Compound	Space group	System	Theory	Remark	CTL (+1/0) referenced to the valence band edge, cell volume changed hydrostatically by -1.5% [eV]	CTL (+1/0) referenced to the valence band edge, cell volume changed hydrostatically by +1.5% [eV]	Charge transition level ε(+1/0) relative to the VBM at -2% biaxial strain in the (001) plane, most favorable defect orientation [eV]	Charge transition level ε(+1/0) relative to the VBM at +2% biaxial strain in the (001) plane, most favorable defect orientation [eV]	CTL (+1/0) from the valence band edge at -1% strain, [110] uniaxial loading, most favourable orientation [eV]	CTL (+1/0) from the valence band edge at +1% strain, [110] uniaxial loading, most favourable orientation [eV]
3C-carborundum	F-43m	Rh_Si center, most stable configuration of each charge state	HSE	not checked against measurements	1.704	1.669	1.493	1.440	1.590	1.594